Computed values

Ru adatoms on a Ru(0001) slab, slab cell with a surface area of 1.02 nm² by rev-vdW-DF2 -> work function for an areal density of 1.0 adsorbates per nm² 4.90 eV, q$_{Bader}$ per adsorbate (average, 1.0 nm⁻²) -0.05 e, work function for an areal density of 15.7 adsorbates per nm² 5.22 eV, q$_{Bader}$ per adsorbate (average, 15.7 nm⁻²) -0.05 e
Cp overlayer on the (111) face of molybdenum, slab cell with a surface area of 1.2 nm² by rev-vdW-DF2 -> work function for an areal density of 3.3 adsorbates per nm² 3.60 eV, q$_{Bader}$ per adsorbate (average, 3.3 nm⁻²) -0.90 e, work function for an areal density of 4.2 adsorbates per nm² 3.68 eV, q$_{Bader}$ per adsorbate (average, 4.2 nm⁻²) -0.68 e
tungsten silicide (WSi$_{2}$) (I4/mmm, tetragonal), isolated 2.97 nm thick (101) slab, 30 atomic planes, both surfaces ending in Si 0.99 Å above the adjacent W plane as cut by RPBE on rescaled r2SCAN geometries (remark: this method missed its lab check on elements' work functions) -> workfunction ϕ 4.96 eV
coherent epitaxial Ir film on Cu(110), film thickness 1 ML by r2SCAN+rVV10 -> vacuum level relative to the Fermi level 5.55 eV, min. distance, first deposited layer to substrate copper atoms 2.54 Å, first-layer Bader charge per atom -0.28 e, top-layer spin magnetic moment per atom (Hirshfeld, absolute value) 0.00 Bohr magnetons, d-band center of the top layer relative to the Fermi level -1.87 eV
an adlayer of MoCp on Mo/Si-terminated tetragonal MoSi2(110), 1.25 nm² cell by rev-vdW-DF2 (remark: the surface itself rearranges) -> work function for an areal density of 3.2 adsorbates per nm² 3.66 eV, q$_{Bader}$ per adsorbate (average, 3.2 nm⁻²) 0.02 e
Ir (Fm$\bar{3}$m, cubic), isolated 0.67 nm thick (111) slab, thickness: 3 atomic layers, adsorbate: F (ordered, top side only), coverage: 7.8 atoms/nm² by PBEsol on rescaled r2SCAN geometries (remark: this method missed its lab check on elements' work functions) -> (Φ$_{top}$ + Φ$_{bottom}$)/2 6.33 eV
an adlayer of atomic I on Si-terminated C54-TiSi2(111), 1.36 nm² cell by rev-vdW-DF2 (remark: the surface itself rearranges) -> work function for an areal density of 6.6 adsorbates per nm² 4.91 eV, q$_{Bader}$ per adsorbate (average, 6.6 nm⁻²) -0.37 e, work function for an areal density of 7.3 adsorbates per nm² 4.89 eV, q$_{Bader}$ per adsorbate (average, 7.3 nm⁻²) -0.37 e
Ta (Im$\bar{3}$m, cubic), isolated 1.17 nm thick (110) slab, thickness of 5 atomic planes by PBEsol on rescaled r2SCAN geometries (remark: this method missed its lab check on elements' work functions) -> workfunction ϕ 4.83 eV
initially bare RuAl(110), after adsorbing 8.0 N per nm², 1.00 nm² cell by rev-vdW-DF2//r2SCAN+rVV10 (remark: r2SCAN+rVV10 missed its lab check on level shifts; r2SCAN+rVV10's magnetism here may be an artefact; this coverage is unstable against its neighbours, or a lower structure was missed) -> vacuum level relative to the Fermi level 5.68 eV, ΔWF vs. unmodified surface 0.75 eV
an adlayer of CN on Si-terminated PtSi(011) (axes b < a < c), 1.58 nm² cell by rev-vdW-DF2 (remark: the surface itself rearranges; at best metastable in rev-vdW-DF2; a forced packing, past saturation; may be far too high, as forms that rebuild the surface were set aside) -> work function for an areal density of 11.4 adsorbates per nm² 9.06 eV, q$_{Bader}$ per adsorbate (average, 11.4 nm⁻²) -0.58 e
Al(111) slab, initially bare, with N surface coverage of 3.6 atoms per square nanometre, 0.83 nm² slab cell by r2SCAN+rVV10 (remark: a rebuilt layer, which a real surface needn't reach; this method missed its lab check on level shifts) -> vacuum level relative to the Fermi level 4.36 eV, ΔWF vs. unmodified surface 0.18 eV
an adlayer of chd on Rh(111), 1.57 nm² cell, chd: 1,3-cyclohexadiene by rev-vdW-DF2 (remark: a forced packing, past saturation) -> work function for an areal density of 3.2 adsorbates per nm² 3.80 eV, q$_{Bader}$ per adsorbate (average, 3.2 nm⁻²) -0.23 e